r2SCAN+rVV10 with HSE06 band edges run on C2/m TaAs2(10-1) on C2/c Lu2SiO5(20-1) (remark: this method failed a lab check: a barrier's change between two metals on one substrate) finished: Schottky barrier height for electrons = 3.49 eV, Schottky barrier height for holes = 3.02 eV
r2SCAN+rVV10 run on bcc W (100)/tetragonal AgYTe2 (001) stack finished: shortest film–substrate distance = 2.78 Å, interface dipole potential = 0.16 eV
r2SCAN+rVV10 with HSE06 band edges run on R-3m RbTmS2(10-14) on I-42d ZnSnAs2(110) (remark: 4f levels left out) finished: E_v(film) - E_v(substrate) = -1.44 eV, E_c(film) - E_c(substrate) = 1.10 eV
r2SCAN+rVV10 run on Au(001) on TiO2(101) (anatase structure) finished: metal–substrate distance = 2.38 Å
r²SCAN run on crystalline NbAlN2 in contact with amorphous ZrO2, with 7 interfacial O atoms per nm² (remark: a learned potential made the glass) finished: separated-electrode WF = 5.960 eV
r²SCAN run on Sn in place of Si at the interface of Ti5Si3(0001) on Si(111), 1.95×10¹⁴ per cm² (remark: another sort of site lies lower; a lone dopant may differ; an idealized interface; this method failed its lab check) finished: Schottky barrier height for electrons = 0.39 eV, Schottky barrier height for holes = 0.39 eV
r2SCAN+rVV10 with HSE06 band edges run on cubic HfPdSn (110) covered by half-Heusler YNiSb (110) finished: E_v(film) - E_v(substrate) = -0.08 eV, E_c(film) - E_c(substrate) = -0.26 eV
r²SCAN run on Zn on CdS(000-1) finished: specific interfacial energy = 0.14 J m⁻²
r2SCAN+rVV10 run on Pnma SnSe(100) on P42/mnm SnO2(100) finished: ideal work of separation = 0.55 J m⁻², shortest film–substrate distance = 2.16 Å, interface dipole potential = -1.81 eV
r2SCAN+rVV10 run on Pca21 HfO2(210) on I41/amd Mo2N(101), which rearranged (remark: this method missed its lab check) finished: out-of-plane electronic dielectric constant of the film = 4.70
r2SCAN with HSE06's opening run on a-SiO2/largely crystalline HfO2 with a dipole layer of mixed oxide, 50% Gd plus 50% Sc, dosed at 3.6×10¹⁴ cations cm⁻² (remark: a learned potential made the glass; this method failed its lab check; 4f levels left out) finished: calculated electronic band gap of the slab model = 4.992 eV
r2SCAN+rVV10 run on trigonal CaZn2As2 (10-11)/tetragonal BaTiO3 (100) stack finished: ideal work of separation = 1.20 J m⁻², shortest film–substrate distance = 2.29 Å, interface dipole potential = 0.00 eV
r2SCAN+rVV10 with HSE06 band edges run on Fm-3m SrO(100) on F-43m BeTe(100) finished: E_v(film) - E_v(substrate) = -2.99 eV, E_c(film) - E_c(substrate) = -0.60 eV
r²SCAN run on amorphous Lu0.8Hf0.2O1.6 on GaN (remark: a learned potential made the glass) finished: gate insulator density ρ_ins = 9.292 g/cm³, electronic dielectric constant of the gate insulator = 3.752
r²SCAN run on YZr in contact with amorphous Al2O3 (remark: a learned potential made the glass; this method failed a lab check: effective work function on HfO₂) finished: effective work function = 3.300 eV
r2SCAN+rVV10 run on Sr(111) on RuO2(110) (rutile structure) (remark: this method failed its lab check) finished: ideal work of separation = 3.35 J m⁻², metal–substrate work of adhesion W_a (not exceeding 2σ_metal) = 0.86 J m⁻², θ_c = 0 °